Simulation summary

KCu4S3 (P4/mmm), Se substituting for S (8-fold site), 1 in 12 by PBEsol (remark: doubtful) → density of states within about 0.4 eV of the Fermi level 0.390 states/eV per atom